At the PBEsol level, the Be-vacancy pair (Be_{Al}–V_{Al}) in wurtzite AlN (P6₃mc) (lowest-energy state along the hop path) (remark: the pair may not be bound; a rival form or path lies close; not checked against measurements) shows an Ω_rel for q = -4 with E_F at the valence-band maximum of 3.4 Å^3 and a ΔV_rel (q = -4, E_F = E_C) of -23.0 Å^3. At the r²SCAN + Boltzmann transport with a constant mean free path level, InNbS₂ (P-6m2) (r²SCAN geometry) (remark: this method missed its lab check; the bands' parts of the mean Hall coefficient nearly cancel, so unequal scattering could change even its sign) shows an ordinary Hall coefficient for B ∥ a and ω_cτ ≪ 1 at 295 K (R_H < 0 for electrons) of 1.09 ×10⁻¹⁰ m³/C, an ordinary Hall coefficient R_0 in the low-field limit (T = 295 K, H ∥ c, negative for electrons) of 2.05 ×10⁻¹⁰ m³/C and an orientationally averaged weak-field ordinary Hall coefficient at 295 K of 1.41 ×10⁻¹⁰ m³/C. At the LC-ωPBE-D3(BJ)/SMD//B3LYP-D4 level, aqueous Si-Br bond breaking on post-halogen-etch Si (Si(SiH₃)₃-Br cluster) with NH₃ as the attacking species (extra explicit waters: 3, etchant: 1 M, mechanism: associative) (remark: this method missed its lab check) shows a free energy of the pre-reaction complex with respect to the isolated reactants at 25 °C of 26.5 kJ mol⁻¹, a relative Gibbs energy of TS1 (Si-N formation, 25 °C, separated reactants taken as zero) of 43.6 kJ mol⁻¹, a Gibbs free energy change for forming the intermediate adduct from the separated reactants at 25 °C of -5.9 kJ mol⁻¹ and a ΔG(separated reactants → product complex) at 25 °C of 2.3 kJ mol⁻¹. According to r²SCAN-D4//ωB97X-D3(BJ), the unimolecular decomposition of SiHClBrI(g) to SiHClBr(g) and I(g) (remark: not checked against measurements) has a bond dissociation energy at 0 K of 2.99 eV. At the r²SCAN level, an In atom (bonded to 5 O; 3.04 Å from the defect) at an O vacancy holding two H (charge +2; as one H on metal and a hydroxyl; the missing O was bonded to 3 In and 1 Zn; nearest metals In at 2.1 Å, In at 2.1 Å, In at 2.6 Å, Zn at 2.7 Å and In at 3.6 Å) in amorphous In-Ga-Zn-O (In:Ga:Zn = 5:1:3) (remark: such values missed their lab check, which had only other elements; a learned potential made the glass; includes a lasting rearrangement of the glass) shows a ¹¹⁵In quadrupolar coupling constant C_Q of -280 MHz and an EFG asymmetry parameter η of 0.55. At the r²SCAN+rVV10 level, EtOH adsorbed on 4H-SiC(0001), with one H on each top Si atom (coverage 1.02 per nm², intact) shows a surface distortion energy of 0.00 eV, an energy cost of distorting the adsorbate from its free geometry to its adsorbed geometry of 0.00 eV, an interaction energy between the deformed adsorbate and the deformed surface of -0.22 eV and a nonlocal correlation contribution to the adsorption energy (dispersion) of -0.16 eV. According to ωB97M-V//r²SCAN+rVV10, the reaction La* + SiBr4(g) → [1 Si in La's place, with 1 Br adsorbed]* + LaBr3(g) at a top La atom (originally bonded to 6 O) on clean h-La₂O₃(0001) (1.20 nm² surface cell) (remark: not checked against measurements) has an energy change of the conversion reaction of -1.74 eV. At the PBEsol level, substitutional Cl at the O site in amorphous HfO₂ between two Ru(0001) electrodes (N = 10.5×10¹³ cm⁻², 1.9 Å from the electrode's outermost plane at interface 1, site with 3 Hf and 1 Ru bonds) (remark: one site in one model; includes another atom's leaving its site) shows a number of electrons transferred from the defect to the electrode (Bader) of 0.40 and a Q_Bader(Cl) of -0.58 e. According to RPBE//r²SCAN+rVV10, the reaction Mg (adatom) + In (top layer) → Mg (top layer) + In (adatom) (an adatom's exchange into the top layer) on clean InN (11-20) (1.40 nm² surface cell) (remark: not checked against measurements) has a ΔE_rxn of -1.28 eV. According to harmonic transition-state theory on RPBE//rev-vdW-DF2, the reaction Si2H6* + Cl* → SiH3SiH2* + HCl* on Si-terminated ZrSi2(021) (axes c < a < b) (remark: a pose with a barely broken bond is lower) has a lg(k_f/s⁻¹) at 200 °C, site-normalised, unit coverages of -1.2, a lg(k_f/s⁻¹) at 300 °C, site-normalised, unit coverages of 1.4 and a lg(k_f/s⁻¹) at 400 °C, site-normalised, unit coverages of 3.1. According to ωB97M-V//ωB97X-D3(BJ), gaseous SiF2(OH) (name: difluoro(hydroxo)silicon) has a Si(3s) character of the attached electron's orbital at the anion's equilibrium geometry of 41 %, a Si(3p) character of the attached electron's orbital at the anion's equilibrium geometry of 33 %, a F(2p) character of the attached electron's orbital at the anion's equilibrium geometry of 13 %, a weight of the relaxed anion's excess-electron orbital outside the span of the occupied free-atom shells of 5 % and an RMS radius of the excess-electron orbital in the relaxed anion of 1.6 Å. According to HSE06 ΔSCF on r²SCAN geometries, an In atom (with a share of the trapped electrons; neighbours O at 2.13 and 2.42 Å; nearest metal Zn at 3.34 Å; 2.55 Å from the defect) at interstitial H (charge -1; as a hydroxyl; nearest metals Zn at 2.4 Å, In at 2.6 Å, In at 2.6 Å, In at 2.9 Å and Zn at 3.2 Å) in low-density amorphous InGaZnO₄ (4.75 g/cm³) (remark: not checked against measurements; a learned potential made the glass; it may ionize in a larger cell; metals trap two of the electrons, and in HSE06 such forms are almost never as stable as charge +1; without the cell's charged background, about 0.2 eV higher per unit of positive charge) has an indium 3d core-level binding energy minus its mean value in the film without defects of -0.66 eV. At the r²SCAN+rVV10 level, the etch reaction CuCl(s) + NH3(g) → Cu(NH2)(g) + HCl(g) of bulk CuCl (F-43m) shows an energy of the overall reaction per atom removed of 4.01 eV. According to PBE0-D3(BJ) on r²SCAN+rVV10 geometries, the reaction Si-N + H2 → Si-H + H-N of one molecule with one Si-N bond in amorphous SiOCN with 11% H (modelled as Si40O40N18C10H14) (at one 1.71 Å bond picked as typical, with the attacked Si bonded to 1 O and 3 N, and the leaving N to 3 Si at angles of 117° and 135° to the bond) (remark: not checked against measurements; the glass is a bond-switching model) has an initial-state energy (molecule next to the bond) referenced to the free gas and the bare glass of 1.39 eV. At the transition-state theory on r²SCAN+rVV10 level, the reaction [C5H7O2]* + Ru(EtCp)2 → EtCp* + [C5H7O2]Ru(EtCp)* (Ru(EtCp)2 = bis(ethylcyclopentadienyl)ruthenium) at a full inhibitor layer of acetylacetone (enol) (bound by Hacac + OH* → C5H7O2* + H2O; 3.6 per nm²), less one molecule per cell, on amorphous Al2O3 with 7.2 OH per nm² (1.11 nm² cell, gas at 10 Pa) (remark: not checked against measurements; from a constrained structure, not a true saddle; one patch of a glass that a learned potential made; the final products' energy is unknown; the slab has a lower form; with estimated vibrations) shows a log10 of the net rate per site in s⁻¹ at 150 °C, ignoring competing reactions of -66.7, a log10 of the net rate per site in s⁻¹ at 250 °C, ignoring competing reactions of -54.5 and a log10 of the net rate per site in s⁻¹ at 350 °C, ignoring competing reactions of -46.1. According to LAK on r²SCAN geometries, an In atom (bonded to 6 O at 2.11 to 2.26 Å) in a-In-Zn-O (cation ratio In:Zn = 2:1) (pristine, quenched model 2) (remark: such values missed their lab check, which had only other elements; a learned potential made the glass) has a ¹¹⁵In quadrupolar coupling constant C_Q of 157 MHz. According to ωB97M-V/C-PCM//B3LYP-D4 with no outer waters and a literature proton hydration energy, the formation of [Al(OH)₄]⁻ from aqueous [Al(OH)₃(H₂O)₂] with release of H₂O and H⁺ (remark: the same calculation in ωB97M-V/SMD missed its lab check) has an ionisation constant pKa at 25 °C of 1.0. At the RPBE at r²SCAN's lattice level, the H-O pair (Hᵢ–Oᵢ) in HfO₂ (Pca2₁) (charge +1, at a 3-fold site of O, C1 symmetry, local vibrational mode: the 2nd highest of 4, mainly a stretch of O-O) (remark: its lab check passed, but had no case like this; the structure may be metastable in r2SCAN) shows an ω_harm of 937 cm-1. According to HSE06-D3//r²SCAN+rVV10, trimethylsilyl chloride adsorbed on the bare (110) surface of GaAs (not dissociated, surface concentration 0.74E14 cm-2) (remark: the same calculation in r2SCAN+rVV10 missed its lab check) has an E_ad (negative values indicate attraction to the surface) of -0.78 eV. At the PBEsol on r²SCAN geometries level, glide on (111) with slip vector 1/6[11-2] in Si (Fd-3m) (glide set) (remark: not checked against measurements) shows an unstable SFE with out-of-plane relaxation only of 1751 mJ/m² and a GSFE at full slip (normal relaxation only) of 34.6 mJ/m². According to r²SCAN-D4//ωB97X-D3(BJ), gaseous TiCl3(StBu) (name: (tert-butanethiolato)trichlorotitanium) (remark: not checked against measurements) has a first vertical ionization energy of 9.17 eV, a vertical first electron affinity of 1.86 eV, an adiabatic electron affinity of 2.28 eV and an anion VDE of 2.52 eV. At the ωB97M-V//ωB97X-D3(BJ) level, gaseous ZrCl(OH)3 (name: chlorotrihydroxozirconium) (remark: the ion is at best metastable) shows a Zr(4d) character of the attached electron's orbital at the anion's equilibrium geometry of 58 %, a Zr(5s) character of the attached electron's orbital at the anion's equilibrium geometry of 29 %, an O(2p) character of the attached electron's orbital at the anion's equilibrium geometry of 4 %, a weight of the relaxed anion's excess-electron orbital outside the span of the occupied free-atom shells of 6 % and an RMS radius of the excess-electron orbital in the relaxed anion of 1.9 Å. At the optB86b-vdW level, few-layer WS₂ (N = 4) with AbA BaB AbA BaB stacking order (stacking listed bottom to top, anions in uppercase) (remark: not checked against measurements) shows a valence band edge referenced to the upper vacuum level of -5.366 eV and a vacuum-aligned CBM (top-side vacuum reference) of -4.230 eV. According to scalar-relativistic r²SCAN, an isolated system of one neutral copper atom and one neutral germanium atom (lowest-energy state found, zero impact parameter, as a function of c.m. collision energy) (remark: not checked against measurements) has a distance of closest approach at 1000 eV of 0.562 Å and a distance of closest approach at 3000 eV of 0.3925 Å.